Simulation summary

With PBE+D3(BJ), we obtain for Al4TeSe2S (P3m1) (-1.5% biaxial strain in the (0001) plane) an energy difference ΔE with respect to the unstrained lattice of 4.107 meV per atom and a mean in-plane normal stress in the tension-positive convention of -1.742 GPa.